DFT results

With DFT-PBEsol, we obtain for interstitial H at the Σ5 (310)[001] symmetric tilt grain boundary in CsCl-type IrAl (one solute atom per 0.85 nm²) (remark: not checked against measurements) an energy of the solute at its most stable segregation site minus that at an interstitial site in bulk IrAl of -1.53 eV. With RPBE, we obtain for interstitial C segregated to the IrAl(110)/WC-structured TaN(0001) interface with Ta termination of the TaN (one solute atom per 1.14 nm², matched at 9:16 surface cells, rotated by 5.9°, TaN strained by -0.4% and -4.2%) (remark: not checked against measurements; an idealized interface, with no sites tried inside the TaN) an energy of the solute at its most stable segregation site minus that at an interstitial site in bulk IrAl of -3.96 eV.